Relaxed structures from a DFT study of the reaction La-O + NH3 → La-NH2 + H-O of one molecule with one La-O bond in amorphous La2O3

They can include metastable forms, forms that only their symmetry keeps from distorting, and reference structures, such as a clean host or a free molecule. Many lattices were held, and may come from another functional. Learned potentials proposed many of the starting structures, and made any amorphous part.

A cell of the film after the reaction (3 H, 42 La, 1 N and 63 O atoms), relaxed in r2SCAN+rVV10:
109
Lattice="12.3345 0.0095 0.8775 -0.0024 11.913 -0.1963 0.8781 -0.1907 12.3965" pbc="T T T"
O 1.431 3.766 0.091
La 3.909 11.356 0.146
La 4.832 8.007 0.423
O 8.018 3.622 0.511
O 5.172 3.662 0.661
O 10.954 3.091 0.871
La 11.3 10.083 0.869
La 0.881 1.597 1.01
O 1.031 6.685 0.979
La 3.154 4.782 1.21
O 5.76 0.409 1.48
O 9.175 6.15 1.609
O 3.607 9.609 1.645
La 6.856 5.048 1.927
O 0.347 9.992 1.919
O 2.832 0.806 2.096
La 9.196 2.257 2.16
O 9.345 9.41 2.165
O 6.636 8.074 2.313
O 3.857 6.753 2.423
La 7.164 10.686 2.366
La 11.684 5.048 2.453
La 1.84 8.29 2.508
O 1.037 3.953 2.909
La 4.768 1.683 3.176
O 8.967 0.215 3.372
O 7.203 2.969 3.538
O 4.35 3.982 3.532
La 8.779 7.661 3.695
O 12.299 0.849 3.849
La 1.883 11.412 3.782
O 10.35 3.405 3.922
La 10.81 10.916 4.058
La 5.248 7.694 4.199
O 6.233 0.167 4.28
O 7.117 5.937 4.298
O 10.797 6.325 4.273
La 2.49 5.09 4.504
O 1.531 7.195 4.575
O 3.438 9.56 4.619
O 6.932 9.328 4.9
O 0.389 9.863 5.002
O 3.572 0.704 5.071
O 9.911 9.108 5.094
La 5.95 4.124 5.303
La 8.047 1.171 5.375
La 12.146 2.623 5.396
La 9.324 4.812 5.518
O 0.825 0.808 5.754
O 4.352 5.878 5.795
La 5.051 10.978 5.754
O 1.459 3.645 5.936
La 11.474 7.734 6.172
O 9.936 -0.04 6.281
La 2.299 8.538 6.405
H 5.948 8.566 6.548
O 7.908 3.167 6.652
O 9.195 6.829 6.695
La 8.54 9.897 6.793
La 2.554 1.795 6.981
O 4.747 2.903 6.952
N 5.023 8.631 6.998
O 10.844 3.874 7.065
O 6.999 -0.081 7.175
H 4.957 7.736 7.49
La 11.828 11.273 7.736
O 1.145 9.902 7.959
La 4.285 5.083 8.109
O 12.742 6.945 8.093
O 10.551 9.255 8.084
O 4.127 11.603 8.104
H 1.926 6.839 8.3
O 2.297 3.935 8.543
O 2.849 7.08 8.548
La 5.828 1.429 8.726
La 9.373 2.733 8.67
La 12.576 4.686 8.713
La 8.449 6.856 8.85
O 1.283 1.007 9.047
O 6.222 6.055 8.959
O 7.726 9.212 8.99
La 5.536 9.79 9.279
O 10.214 0.442 9.52
O 4.758 3.335 9.819
O 8.842 4.716 9.771
La 2.229 10.985 9.781
O 7.477 2.363 9.991
La 11.894 8.229 9.964
O 11.254 3.284 10.106
La 2.657 2.713 10.443
O 6.389 11.679 10.444
O 9.984 7.028 10.642
La 8.827 10.759 10.553
La 6.565 4.633 10.798
O 1.178 8.935 10.801
O 12.684 5.995 11.015
La 2.343 6.91 11.076
O 4.287 9.226 11.051
La 11.518 1.298 11.325
O 3.309 0.648 11.483
O 10.601 9.621 11.503
La 10.439 4.876 11.647
O 4.494 5.956 11.746
La 7.434 1.665 12.203
O 7.485 6.208 12.326
O 7.509 9.498 12.33
O 9.498 0.562 12.516
O 12.939 -0.013 12.707
La 9.188 7.9 12.686

A cell of the film with the gas or its products, at a minimum along the reaction's path (3 H, 42 La, 1 N and 63 O atoms), relaxed in r2SCAN+rVV10:
109
Lattice="12.0171 0.1609 -0.1088 0.163 12.4948 -0.0899 -0.1072 -0.0915 12.3697" pbc="T T T"
O 11.338 2.495 0.116
O 3.156 10.269 0.128
O 6.002 12.304 0.22
O 12.106 11.912 0.273
O 9.032 12.456 0.344
O 5.383 2.886 0.391
O 2.671 0.623 0.5
O 2.495 3.798 0.526
O 9.82 9.123 0.621
La 3.502 7.902 0.688
O 6.354 8.766 0.739
O 8.238 2.991 1.011
La 11.582 7.279 1.008
O 8.179 6.146 1.082
O 11.108 4.917 1.604
O 4.639 5.637 1.589
La 10.551 10.885 1.847
La 4.123 1.734 1.968
La 6.693 4.465 1.972
La 5.473 10.674 2
La 1.919 11.551 1.974
O 1.686 6.828 2.205
O 0.583 9.539 2.227
La 11.947 2.555 2.329
La 8.257 8.211 2.25
O 7.879 10.737 2.399
La 8.137 1.067 2.457
O 3.828 8.941 2.786
La 2.743 4.974 2.855
O 6.199 2.34 3.12
O 2.377 2.641 3.227
O 10.371 7.423 3.151
O 3.934 12.233 3.173
O 9.988 2.246 3.472
O 0.294 0.306 3.622
La 10.097 5 3.694
La 1.797 8.425 3.905
O 7.758 4.772 4.219
O 10.216 10.566 4.192
O 5.732 10.357 4.257
O 0.287 4.125 4.526
O 7.639 8.116 4.552
O 8.06 0.505 4.688
O 3.303 6.432 4.802
La 5.046 8.207 4.766
La 7.887 10.701 4.962
La 10.498 0.297 5.273
La 10.382 8.441 5.281
La 1.542 2.138 5.364
La 6.976 2.641 5.37
La 4.39 11.742 5.554
O 10.223 6.1 5.783
O 0.556 7.815 5.839
O 3.273 9.546 5.758
La 7.766 6.198 6.192
La 0.614 5.529 6.423
O 5.492 1.183 6.558
O 11.668 1.762 6.713
O 2.61 3.728 6.658
O 6.163 4.446 6.732
O 2.608 0.59 6.799
O 9.271 11.693 6.831
O 6.351 10.865 6.939
O 5.708 7.4 6.956
La 4.087 5.583 7.114
O 0.094 10.682 7.114
O 8.914 8.478 7.344
O 8.314 2.342 7.358
La 1.773 9.06 7.585
La 7.31 0.244 8.071
La 4.005 2.072 8.121
O 2.174 6.71 8.084
La 10.367 3.121 8.286
O 11.614 5.243 8.39
O 8.556 5.356 8.362
La 6.594 9.105 8.373
La 10.255 10.382 8.387
La 0.913 0.036 8.464
La 6.944 3.838 8.983
H 0.992 4.167 9.039
O 4.491 4.244 9.092
H 2.695 4.17 9.179
La 9.82 7.024 9.177
O 11.901 8.487 9.197
H 1.784 2.813 9.323
O 2.341 10.533 9.466
O 5.944 1.588 9.555
O 11.794 1.883 9.637
N 1.809 3.805 9.588
O 2.737 1.028 9.847
O 11.621 11.549 9.807
O 8.674 11.652 9.82
La 1.016 6.368 10.108
O 5.884 10.452 10.118
O 8.011 8.329 10.183
O 8.916 2.619 10.323
La 4.044 11.655 10.91
La 10.293 0.599 11.163
O 6.711 4.632 11.208
O 10.839 6.157 11.179
O 4.416 6.749 11.234
La 0.871 9.942 11.225
La 4.211 4.455 11.544
La 1.371 2.075 11.625
La 6.716 6.931 11.596
La 6.906 1.652 11.686
La 7.7 10.492 11.67
O 1.283 7.707 11.922
La 9.622 4.239 12.137

A cell of the film with the gas or its products, at a minimum along the reaction's path (3 H, 42 La, 1 N and 63 O atoms), relaxed in r2SCAN+rVV10:
109
Lattice="12.0171 0.1609 -0.1088 0.163 12.4948 -0.0899 -0.1072 -0.0915 12.3697" pbc="T T T"
O 11.441 2.541 0.01
O 5.263 2.883 0.335
O 3.143 10.237 0.251
O 12.066 11.878 0.302
O 9.038 12.501 0.348
O 5.964 12.374 0.379
O 2.61 0.737 0.489
O 9.85 9.098 0.686
La 3.467 7.768 0.833
O 6.488 8.824 0.764
O 8.18 3.003 1.028
La 11.624 7.247 1.109
O 8.136 6.154 1.186
O 11.082 4.888 1.627
O 4.43 5.462 1.766
La 10.55 10.874 1.887
La 1.885 11.613 1.938
La 4.179 1.676 1.995
La 6.629 4.48 2.011
La 5.477 10.632 2.04
La 11.936 2.601 2.244
La 8.277 8.221 2.329
O 0.611 9.568 2.301
O 7.935 10.783 2.441
La 8.098 1.048 2.473
O 1.693 6.806 2.459
O 3.928 8.869 2.863
O 2.323 2.772 2.952
O 6.174 2.369 3.145
O 10.369 7.409 3.205
O 3.879 12.244 3.219
O 9.975 2.2 3.43
La 2.773 5.064 3.455
O 0.38 0.424 3.698
La 10.071 4.992 3.721
La 1.851 8.571 4.012
O 7.73 4.793 4.226
O 10.268 10.598 4.237
O 5.778 10.455 4.281
O 0.25 4.102 4.539
O 7.664 8.173 4.627
O 8.049 0.543 4.721
La 5.112 8.319 4.936
O 3.427 6.672 5.021
La 7.944 10.737 5.002
La 10.485 0.407 5.248
La 1.575 2.082 5.237
La 10.43 8.459 5.319
La 6.952 2.679 5.393
La 4.429 11.792 5.597
O 10.211 6.098 5.816
O 0.588 7.751 5.873
O 3.303 9.646 5.859
O 2.758 3.987 6.038
La 7.782 6.233 6.242
La 0.534 5.501 6.512
O 5.552 1.189 6.606
O 11.745 1.806 6.665
O 2.642 0.66 6.781
O 6.205 4.485 6.762
O 9.365 11.759 6.853
O 6.415 10.871 6.976
O 5.736 7.424 7.099
La 4.126 5.604 7.209
O 0.187 10.59 7.159
O 8.367 2.383 7.327
O 8.963 8.519 7.358
H 2.063 3.63 7.563
La 1.801 8.941 7.701
La 7.397 0.267 8.081
O 2.129 6.563 8.161
La 4.087 1.972 8.269
La 10.365 3.137 8.29
La 0.981 -0.04 8.405
O 8.52 5.442 8.401
La 6.657 9.149 8.446
La 10.307 10.389 8.418
N 1.853 3.252 8.507
O 11.488 5.267 8.472
H 0.935 2.832 8.638
La 7.007 3.848 8.992
O 4.559 4.182 9.117
La 9.874 7.065 9.216
O 11.904 8.521 9.249
H 2.077 3.899 9.264
O 2.382 10.391 9.536
O 6.031 1.566 9.593
O 11.829 1.832 9.57
O 11.7 11.543 9.83
O 8.734 11.674 9.837
O 2.817 0.795 9.862
La 0.97 6.112 10.218
O 8.119 8.459 10.224
O 5.942 10.489 10.201
O 8.964 2.622 10.304
La 4.04 11.551 10.999
La 10.342 0.587 11.172
O 2.023 4.288 11.243
O 6.829 4.673 11.21
La 0.864 9.832 11.241
O 10.729 6.178 11.277
La 1.429 2.083 11.36
O 4.619 6.838 11.388
La 4.335 4.568 11.452
La 6.893 6.991 11.631
La 6.887 1.64 11.73
La 7.763 10.507 11.721
O 1.295 7.605 12.012
La 9.59 4.236 12.136

A cell of the film with the gas or its products, at a minimum along the reaction's path (3 H, 42 La, 1 N and 63 O atoms), relaxed in r2SCAN+rVV10:
109
Lattice="12.0171 0.1609 -0.1088 0.163 12.4948 -0.0899 -0.1072 -0.0915 12.3697" pbc="T T T"
O 11.312 2.47 0.13
O 3.123 10.245 0.073
O 6.002 12.264 0.148
O 12.093 11.887 0.226
O 9.015 12.463 0.334
O 5.377 2.862 0.425
O 2.678 0.591 0.481
O 9.804 9.126 0.59
O 2.511 3.612 0.744
La 3.454 7.908 0.677
O 6.336 8.764 0.723
O 8.215 3.002 1.015
La 11.572 7.28 0.973
O 8.147 6.132 1.09
O 11.129 4.915 1.592
O 4.582 5.587 1.601
La 10.544 10.886 1.822
La 1.915 11.514 1.925
La 4.074 1.74 1.992
La 6.678 4.452 2.006
La 5.469 10.69 1.959
O 1.672 6.824 2.183
La 8.251 8.216 2.222
O 0.562 9.511 2.179
La 11.967 2.533 2.322
O 7.864 10.744 2.382
La 8.182 1.099 2.457
O 3.789 8.969 2.76
La 2.647 4.938 2.903
O 6.212 2.312 3.131
O 10.354 7.415 3.13
O 3.906 12.203 3.144
O 2.402 2.596 3.354
O 10.01 2.342 3.455
O 0.226 0.245 3.554
La 10.097 4.989 3.671
La 1.762 8.425 3.879
O 7.744 4.761 4.233
O 5.717 10.374 4.221
O 10.199 10.533 4.171
O 0.336 4.193 4.5
O 7.622 8.118 4.527
O 8.123 0.52 4.681
La 5.046 8.236 4.705
O 3.299 6.434 4.773
La 7.867 10.72 4.932
La 10.537 0.206 5.304
La 10.336 8.421 5.259
La 1.479 2.168 5.405
La 6.993 2.625 5.38
La 4.351 11.739 5.513
O 3.247 9.547 5.719
O 10.201 6.08 5.775
O 0.521 7.826 5.816
La 7.75 6.186 6.19
La 0.568 5.547 6.448
O 5.473 1.164 6.532
O 11.624 1.762 6.733
O 2.587 3.719 6.705
O 6.111 4.418 6.745
O 2.594 0.603 6.785
O 9.222 11.672 6.817
O 5.688 7.396 6.887
O 6.322 10.855 6.903
O 12.066 10.922 6.939
La 4.048 5.627 6.963
O 8.88 8.465 7.334
O 8.277 2.34 7.4
La 1.735 9.086 7.547
O 2.181 6.752 8.013
La 7.272 0.224 8.08
La 3.988 2.068 8.053
La 10.363 3.135 8.305
La 6.577 9.093 8.334
O 11.601 5.25 8.402
O 8.538 5.361 8.362
La 10.242 10.38 8.361
La 0.901 0.067 8.476
La 6.948 3.842 8.998
O 4.483 4.367 9.084
O 11.873 8.507 9.135
La 9.811 7.034 9.195
H 1.239 3.947 9.311
H 3.497 4.445 9.277
O 2.315 10.544 9.424
O 5.915 1.63 9.531
O 11.765 1.881 9.65
H 2.424 3.022 9.743
O 2.758 1.042 9.822
O 11.606 11.549 9.774
O 8.669 11.653 9.804
N 2.035 3.948 9.97
La 1.041 6.304 10.043
O 5.881 10.485 10.046
O 7.962 8.316 10.171
O 8.892 2.639 10.332
La 4.03 11.653 10.876
La 10.27 0.585 11.149
O 6.657 4.605 11.219
O 10.796 6.151 11.178
La 0.846 9.911 11.175
O 4.385 6.724 11.267
La 1.338 2.045 11.624
La 6.681 6.904 11.588
La 7.675 10.489 11.638
La 6.881 1.661 11.686
La 4.135 4.452 11.727
O 1.262 7.673 11.876
La 9.616 4.233 12.147

A cell of the film after the reaction (3 H, 42 La, 1 N and 63 O atoms), relaxed in r2SCAN+rVV10:
109
Lattice="12.0171 0.1609 -0.1088 0.163 12.4948 -0.0899 -0.1072 -0.0915 12.3697" pbc="T T T"
O 11.372 2.474 0.077
O 3.07 10.201 0.067
O 5.983 12.231 0.137
O 12.049 11.84 0.233
O 9.002 12.454 0.333
O 5.376 2.821 0.443
O 2.63 0.582 0.473
La 3.452 7.879 0.635
O 9.776 9.103 0.572
O 2.504 3.599 0.744
O 6.301 8.74 0.706
O 8.217 2.981 1.028
La 11.551 7.261 0.971
O 8.147 6.112 1.118
O 4.577 5.592 1.542
O 11.125 4.894 1.587
La 10.5 10.859 1.81
La 1.881 11.492 1.914
La 4.047 1.706 1.997
La 6.672 4.428 2.004
La 5.448 10.679 1.966
O 1.663 6.821 2.153
La 8.226 8.205 2.223
O 0.518 9.488 2.191
La 11.993 2.522 2.27
O 7.838 10.718 2.375
La 8.149 1.081 2.461
O 3.777 8.956 2.721
La 2.641 4.939 2.876
O 6.173 2.301 3.134
O 10.326 7.398 3.118
O 3.869 12.19 3.148
O 10.022 2.261 3.413
O 2.438 2.626 3.38
O 0.283 0.276 3.585
La 10.075 4.957 3.656
La 1.753 8.414 3.862
O 7.724 4.723 4.23
O 5.69 10.401 4.234
O 10.162 10.541 4.173
O 0.306 4.162 4.496
O 7.583 8.111 4.514
O 8.053 0.515 4.683
O 3.294 6.441 4.719
La 5.023 8.257 4.694
La 7.841 10.712 4.955
La 10.325 8.413 5.243
La 10.489 0.232 5.266
La 1.462 2.148 5.393
La 6.892 2.599 5.401
La 4.323 11.758 5.548
O 10.161 6.071 5.75
O 3.217 9.551 5.717
O 0.5 7.786 5.784
La 7.712 6.173 6.158
La 0.515 5.513 6.449
O 5.386 1.189 6.622
O 11.592 1.736 6.707
O 6.045 4.402 6.729
O 2.569 0.635 6.828
O 2.529 3.719 6.771
O 9.171 11.721 6.831
La 4.009 5.625 6.902
O 5.652 7.397 6.851
O 6.29 10.859 6.913
O 12.014 10.867 6.928
O 8.841 8.483 7.309
O 8.226 2.337 7.398
La 1.688 9.036 7.541
O 2.119 6.704 8.007
La 7.199 0.242 8.104
La 3.846 2.119 8.184
La 10.336 3.099 8.287
O 8.504 5.378 8.319
La 6.534 9.071 8.323
La 10.179 10.392 8.347
La 0.863 0.002 8.445
O 11.533 5.219 8.394
La 6.942 3.87 8.992
O 11.807 8.487 9.118
O 4.675 4.92 9.166
La 9.772 7.039 9.175
H 1.448 3.606 9.326
H 2.86 4.399 9.346
O 2.267 10.45 9.415
O 5.828 1.738 9.573
O 11.787 1.868 9.612
H 4.562 5.751 9.717
O 2.725 0.867 9.803
O 11.569 11.528 9.769
O 8.622 11.682 9.816
N 2.204 3.902 9.962
La 0.965 6.235 10.031
O 5.863 10.48 10.022
O 7.927 8.301 10.161
O 8.898 2.615 10.326
La 3.992 11.575 10.877
La 10.284 0.58 11.163
O 10.756 6.132 11.168
O 4.399 6.69 11.159
La 0.792 9.859 11.158
O 6.721 4.566 11.271
La 1.418 2.053 11.498
La 6.701 6.869 11.603
La 7.647 10.485 11.63
La 6.885 1.647 11.683
La 4.13 4.381 11.753
O 1.248 7.624 11.852
La 9.605 4.209 12.135
